DFT results

rev-vdW-DF2 run on trigonal HgPo (P3₁21) (remark: doubtful: the gap is so narrow that the bands may be crossed or inverted) finished: calculated energy band gap = 0.13 eV